| Compound | Symmetry | Method | Result |
|---|---|---|---|
| CuSO₃ | No. 12 | r2SCAN+rVV10 | quadrupole coupling size (S) 35.7 MHz; highest NQR line (S) 17.9 MHz |
| Pt₂RhW₂ | No. 12 | r2SCAN | states at the Fermi level 0.70 per eV per atom |
| Ni₆ScGe₆ | No. 191 | r2SCAN | reflectance (450 nm) 45 %; reflectance (550 nm) 51 %; reflectance (633 nm) 50 %; reflectance (650 nm) 49 % |
| Co₅MnHf₆ | No. 65 | r2SCAN | plasma frequency 3.33 eV; rms Fermi velocity 3.73 ×10⁵ m/s; resistivity times mean free path 18.2 ×10⁻¹⁶ Ω m²; lowest plasma frequency 3.22 eV; highest plasma frequency 3.52 eV; resistivity times mean free path along best axis 16.7 ×10⁻¹⁶ Ω m² |
| NiCu₃Se₄ | No. 121 | r2SCAN | states at the Fermi level per eV per atom of its element (Cu 3d) 0.46; states at the Fermi level per eV per atom of its element (Ni 3d) 0.97; states at the Fermi level per eV per atom of its element (Se 4p) 0.77 |
| Ag₄Cu | No. 129 | r2SCAN | plasma frequency 8.48 eV; rms Fermi velocity 12.9 ×10⁵ m/s; resistivity times mean free path 9.10 ×10⁻¹⁶ Ω m²; lowest plasma frequency 8.42 eV; highest plasma frequency 8.59 eV; resistivity times mean free path along best axis 8.97 ×10⁻¹⁶ Ω m² |
| CoK₂CsO₂ | No. 139 | r2SCAN | mean electron effective mass 0.69 m_e |
| InCu₆Ge | No. 187 | r2SCAN | states at the Fermi level 0.29 per eV per atom |
| Ta₃Br₇ | No. 64 | r2SCAN+rVV10 | electrons per atom (filled shells, Ta 5d) 3.8; band centre from the valence band top (filled shells, Ta 5d) -3.04 eV; electrons per atom (filled shells, Br 4p) 5.3; band centre from the valence band top (filled shells, Br 4p) -3.97 eV |
| Ba3Fe3O8 | Amm2 | r2SCAN+U | formation energy -2.25 eV/atom |
| PaCuBi₂S₆ | No. 146 | r2SCAN+rVV10 shifted to the HSE06 gap | refractive index at long wavelengths 3.01; electronic permittivity 9.03; refractive index at 589 nm 3.51; birefringence at long wavelengths 0.187; birefringence at 589 nm 0.279; onset of direct absorption at 1 per μm 2.35 eV |
| MgCr₃S₃O₂₄Se₃ | No. 1 | r2SCAN+U | hole mass (at 17° from the normal to the bc plane) 15 m_e; hole mass (at 5° from b) 21 m_e; hole mass (at 16° from the normal to the ab plane) 30 m_e |
| Cu₃Zr | No. 59 | r2SCAN | mean Bader charge (Zr) 1.58 e; mean Bader charge (Cu) -0.53 e |
| AgCuSe₂O₈ | No. 2 | HSE06 | calculated band gap 1.91 eV |
| UBaTe₆ | No. 14 | r2SCAN+rVV10 | sizes of spin moments (with spin-orbit coupling, U) 2.01 μB |
| BiV5O10 | P1 | HSE06 | calculated band gap 0.91 eV |